Simulation summary

According to PBEsol, platinum phosphide (Pt$_{2}$P) (space group P4/mmm) has an energy of formation of -0.2 eV/atom.
According to PBEsol, Sb$_{4}$S$_{2}$SeTe$_{3}$ (space group Imm2) has an energy of formation of 0.0 eV/atom.
At the OFR2 level, titanium chromium nitride (Ti$_{2}$CrN$_{3}$) (space group I4/mmm) shows an energy of formation of -1.6 eV/atom.
At the vdW-DF level, cadmium mercury selenide (Cd$_{2}$HgSe$_{3}$) (space group Imm2) shows an energy of formation of -0.5 eV/atom.
At the SevenNet-0 (machine-learned potential) level, Cs$_{2}$Ca$_{2}$AsSb (space group P4mm) (remark: doubtful: it relaxed to a cell whose proportions differ from the given one's by over 8%) shows an energy of formation of -0.8 eV/atom.
According to rVV10, C5H5FAtN (space group P21/m) has an energy of formation of -0.3 eV/atom.
At the PET-OMat-S (machine-learned potential) level, Sn$_{4}$Pb$_{2}$S$_{3}$Te$_{3}$ (space group P3m1) shows an energy of formation of -0.4 eV/atom.
At the PBEsol level, the Rh-Zn compound Rh$_{3}$Zn$_{2}$ (space group R$\bar{3}$m) shows an energy of formation of -0.1 eV/atom.
According to MACE-MPA-0 (machine-learned potential), rubidium aluminum bismuth hydride (RbAlBiH) (space group P3m1) has an energy of formation of -0.3 eV/atom.
At the BEEF-vdW level, indium niobium oxide (InNbO$_{4}$) (space group P$\bar{1}$) (remark: doubtful: it includes the strain energy of another functional's geometry) shows an energy of formation of -2.2 eV/atom.
According to PBEsol, Y2ScAlN4 (space group I-4m2) has an energy of formation of -1.6 eV/atom.
At the r²SCAN level, the Pd-Au-Ag compound PdAuAg$_{2}$ (space group P$\bar{3}$m1) shows an energy of formation of 0.2 eV/atom.
At the PBEsol level, the Sc-Ir-Co-Pd compound Sc$_{4}$IrCoPd$_{2}$ (space group R$\bar{3}$m) shows an energy of formation of -0.8 eV/atom.
At the r²SCAN level, the Co-Ni-Ag compound Co$_{4}$Ni$_{3}$Ag (space group P2/m) (remark: doubtful: it includes the strain energy of another functional's geometry) shows an energy of formation of 0.2 eV/atom.
According to PBEsol, the Mn-Fe compound MnFe (space group C2/m) has an energy of formation of -0.1 eV/atom.
At the PET-OMat-S (machine-learned potential) level, magnesium copper mercury phosphide (Mg$_{3}$Cu$_{2}$Hg$_{2}$P$_{4}$) (space group P$\bar{3}$m1) shows an energy of formation of -0.2 eV/atom.